DFT results

TiNi3Ge2 [No. 194] / r²SCAN / bulk modulus 183 GPa
Mn2N [No. 136] / r²SCAN / mean Bader basin volume (Mn) 11.9 Å³ / mean Bader basin volume (N) 10.4 Å³
Y4Rh4Ge3 [No. 15] / r²SCAN / electrons per atom (filled shells, Ge 4p) 3.0 / band centre from the Fermi level (filled shells, Ge 4p) -3.23 eV
CuZnAl [No. 44] / r²SCAN / interband ε2 (0.5 eV) 74 / interband ε2 (0.75 eV) 100 / interband ε2 (1 eV) 79 / interband ε2 (1.25 eV) 40 / interband ε2 (1.5 eV) 28 / interband ε2 (2 eV) 23
RbPtAtO6 [No. 149] / r²SCAN / distance to the next valence band 0.02 eV
C26H22MnN12 [No. 2] / HSE06 / calculated band gap 3.16 eV
Zr2TcPd [No. 225] / r²SCAN / plasma frequency 5.28 eV / rms Fermi velocity 5.14 ×10⁵ m/s / resistivity times mean free path 9.36 ×10⁻¹⁶ Ω m²
YbB12 [No. 225] / r²SCAN / bulk over shear modulus 1.05 / longitudinal sound speed 10.0 km/s / transverse sound speed 6.51 km/s / mean sound speed 7.14 km/s / Debye temperature 1063 K / minimum lattice thermal conductivity 3.2 W/(m K) [experiment: Debye temperature 1187 K]
ZrTa2P [No. 63] / r²SCAN / states at the Fermi level 0.41 per eV per atom
BaPm2PtO5 [P4/mbm] / r2SCAN shifted to the HSE06 gap / refractive index at long wavelengths 2.21 / electronic permittivity 4.90 / refractive index at 589 nm 2.28 / birefringence at long wavelengths 0.036 / birefringence at 589 nm 0.045 / Abbe number 25
C7H8S3 [P212121] / r2SCAN+rVV10 shifted to the HSE06 gap / refractive index at 589 nm (along a) 1.99 / refractive index at 589 nm (along b) 1.88 / refractive index at 589 nm (along c) 1.86
NbNi4Ru [No. 216] / r²SCAN / mean Bader basin volume (Nb) 12.7 Å³ / mean Bader basin volume (Ni) 10.8 Å³ / mean Bader basin volume (Ru) 16.1 Å³
Ti8Cu3Zn [No. 123] / r²SCAN / colour CIELAB (L*) 82 / colour CIELAB (a*) -4 / colour CIELAB (b*) 5 / colour CIELAB (C*) 6
Rb2PuBr2Cl4 [C2/m] / r2SCAN+U / electrons per atom (filled shells, Rb 4p) 6.0 / band centre from the valence band top (filled shells, Rb 4p) -9.12 eV / electrons per atom (filled shells, Pu 6d) 2.3 / electrons per atom (filled shells, Pu 5f) 4.9 / band centre from the valence band top (filled shells, Pu 5f) -1.59 eV / electrons per atom (filled shells, Br 4p) 5.4
BaCuBiP [No. 129] / r2SCAN+rVV10 / density 6.99 g/cm³
AgIn2Ga9 [No. 123] / r²SCAN / interband ε2 (0.5 eV) 228 / interband ε2 (0.75 eV) 115 / interband ε2 (1 eV) 68 / interband ε2 (1.25 eV) 45 / interband ε2 (1.5 eV) 43 / interband ε2 (2 eV) 21
PtO(PO4) [No. 15] / r²SCAN / states at the Fermi level per eV per atom of its element (Pt 5d) 0.48 / states at the Fermi level per eV per atom of its element (P 3p) 0.005 / states at the Fermi level per eV per atom of its element (O 2p) 0.20
Rb3Tl3CdF8 [R-3m] / r²SCAN / energy above hull 44 meV/atom / cohesive energy 3.49 eV/atom / density 5.60 g/cm³ / formation energy with spin-orbit coupling -2.343 eV/atom
Cs2MgFe(CN)6 [No. 225] / r2SCAN + spin-orbit coupling / valence spin splitting 0.00 meV / valence spin splitting coefficient α 0.00 eV Å / conduction spin splitting 0.00 meV / conduction spin splitting coefficient α 0.00 eV Å
Sr2ZnSbAs [P21/m] / r2SCAN+rVV10 / bulk modulus 36 GPa
Y2SiBr2 [P-3m1] / HSE06 / calculated least direct gap 0.83 eV / calculated band gap with spin-orbit coupling 0.33 eV
Ta3Ge2 [No. 127] / r²SCAN / absorption of a small sphere in water (400 to 700 nm) 15 μm²/μm³ / absorption of a small sphere in water (700 to 1350 nm) 4.6 μm²/μm³
CaSc2MgZn4 [R-3m] / r²SCAN / reflectance (450 nm) 49 % / reflectance (550 nm) 51 % / reflectance (633 nm) 51 % / reflectance (650 nm) 51 %
YSc5S6 [No. 12] / r²SCAN / shear modulus 56.9 GPa / Young's modulus 144 GPa / Poisson ratio 0.27 / density 3.83 g/cm³ / hydrostatic bulk modulus 105 GPa / universal anisotropy index 1.6
Bi7ScTi6O24 [No. 1] / r²SCAN / volume 12.7 Å³/atom
Sr(ClO3)2 [Fdd2] / r²SCAN / density 3.11 g/cm³ [experiment: density 3.15 g/cm³ (288 to 298 K)]
Zr3Ge2 [P4/mbm] / r²SCAN / absorption of a small sphere in water (400 to 700 nm) 14 μm²/μm³ / absorption of a small sphere in water (700 to 1350 nm) 6.2 μm²/μm³
ordered Hf0.25Ti0.75Mn [No. 123] / r²SCAN / formation energy -0.08 eV/atom
Cs3Sr2CeO6 [No. 12] / r²SCAN / site moments (Ce) 0.03 μB
ScZr2NiAu2Al3 [No. 38] / r²SCAN / resistivity times mean free path along worst axis 37.4 ×10⁻¹⁶ Ω m²
Y2IrGa3 [Cm] / r²SCAN / interband ε2 (0.5 eV) 47 / interband ε2 (0.75 eV) 35 / interband ε2 (1 eV) 35 / interband ε2 (1.25 eV) 32 / interband ε2 (1.5 eV) 22 / interband ε2 (2 eV) 18
RhPt4 [R-3m] / r²SCAN / mean spins with what they induce (Rh) 1.12 μB